Calculated properties

amorphous indium-gallium oxide (1:1 In:Ga), O atom (bonded to 1 In and 2 Ga at 1.84 to 2.14 Å), quenched sample no. 8, free of defects by LAK on r2SCAN geometries (remark: such values missed their lab check; a learned potential made the glass) => quadrupole coupling C_Q of ¹⁷O 4.94 MHz
amorphous In-Ga-Zn oxide (In:Ga:Zn = 3:2:1), O atom (bonded to 3 In and 1 Ga; 3.55 Å from the defect) at interstitial H (charge -1; as a hydroxyl; nearest metals In at 2.6 Å, Zn at 2.6 Å, In at 2.7 Å, Ga at 2.8 Å and Ga at 3.0 Å) by LAK on r2SCAN geometries (remark: such values missed their lab check; a learned potential made the glass; it may ionize in a larger cell; metals trap two of the electrons, and in HSE06 such forms are almost never as stable as charge +1) => quadrupole coupling C_Q of ¹⁷O -1.40 MHz
amorphous InGaZnO_x (In/Ga/Zn molar ratio 1/4/1), O atom (bonded to 2 Ga and 1 Zn at 1.80 to 1.98 Å), quenched sample no. 4, free of defects by r2SCAN with semicore states (remark: such values missed their lab check; a learned potential made the glass) => quadrupole coupling C_Q of ¹⁷O 2.31 MHz
amorphous gallium-zinc oxide (5:1 Ga:Zn), O atom (bonded to 2 Ga and 1 Zn at 1.81 to 1.93 Å), quenched sample no. 8, free of defects by r2SCAN with semicore states (remark: such values missed their lab check; a learned potential made the glass) => quadrupole coupling C_Q of ¹⁷O 5.68 MHz